Computed values

BeCs2H4 (Pnma) by r2SCAN meta-GGA -> density-of-states mass of conduction electrons 3.1 mₑ, effective density of states in the conduction band at 300 K 1.4e+20 cm⁻³, energy separation between the two lowest conduction bands 0.00 eV, effective mass of holes 3.5 mₑ, effective hole mass for density of states calculations 3.8 mₑ, hole effective density of states (Nv) at 300 K 1.8e+20 cm⁻³